First-principles data

We ran r2SCAN on trigonal Cs2TiF6 (space group P-3m1) and found that its K0 is 27 GPa. When orthorhombic AuSn2Sb2 (space group Aea2) is calculated with optB88-vdW (remark: doubtful), the average DOS within approximately ±0.2 eV of the Fermi level is 0.494 states/eV per atom.